## Pt (platinum) in No. 225, (110)[1-10] shear loading, all other σij = 0
RPBE results
remark: sensitive to the electronic smearing
true stress in shear at 1.4% strain: 0.55 GPa
true stress in shear at 3.5% strain: 1.35 GPa

## GaP (gallium phosphide) in No. 216, (111)[11-2] shear loading, all other σij = 0
GGA-PBEsol results
true stress in shear at 21% strain: 6.09 GPa
true stress in shear at 24.5% strain: 6.41 GPa
true stress in shear at 28% strain: 6.55 GPa
true stress in shear at 31.5% strain: 6.62 GPa
true stress in shear at 35% strain: 6.57 GPa
true stress in shear at 38.5% strain: 6.43 GPa

## Hf in P63/mmc, in shear on (10-10) along [-12-10], other stresses relaxed
GGA-PBEsol results
true stress in shear at 1.4% strain: 0.83 GPa
true stress in shear at 3.5% strain: 2.00 GPa
true stress in shear at 7% strain: 3.56 GPa
true stress in shear at 8.8% strain: 4.00 GPa
true stress in shear at 9.4% strain: 4.03 GPa
true stress in shear at 10.5% strain: 3.92 GPa

## MoS2 (molybdenum disulfide) in No. 194, polytype 2H, shear plane (0001), shear direction [1-100], other σij = 0
r²SCAN+rVV10 results
true stress in shear at 5.7% strain: 0.56 GPa
true stress in shear at 6.1% strain: 0.54 GPa
true stress in shear at 7% strain: 0.43 GPa

## CoSi2 in Fm-3m, fluorite-type structure, in shear on (111) along [1-10], other stresses relaxed
RPBE results
remark: past the first instability in r2SCAN
true stress in shear at 14% strain: 6.09 GPa
true stress in shear at 17.5% strain: 7.46 GPa
true stress in shear at 21% strain: 9.30 GPa
true stress in shear at 24.5% strain: 11.4 GPa
true stress in shear at 28% strain: 13.6 GPa
true stress in shear at 31.5% strain: 15.7 GPa

## PtAl2 (platinum dialuminide) in No. 225, CaF2-type lattice under a superposed hydrostatic pressure of 8 GPa, sheared in the (001) plane in the [110] direction, other stresses relaxed, referenced to the compressed state
RPBE results
true stress in shear at 1.4% strain: 0.63 GPa
true stress in shear at 3.5% strain: 1.48 GPa
true stress in shear at 7% strain: 2.99 GPa

## IrAl3 in No. 194, Na3As structure, sheared on the (11-20) plane in the [1-100] direction, all other stresses zero
RPBE results
remark: past the peak, where the crystal may have given way
true stress in shear at 17.9% strain: 3.00 GPa

## AlN (aluminum nitride) in No. 216, (111)[11-2] shear loading, all other σij = 0
r2SCAN meta-GGA results
true stress in shear at 21% strain: 10.6 GPa
true stress in shear at 24.5% strain: 11.3 GPa
true stress in shear at 28% strain: 12.1 GPa
true stress in shear at 31.5% strain: 12.7 GPa
true stress in shear at 35% strain: 13.2 GPa
true stress in shear at 38.5% strain: 13.0 GPa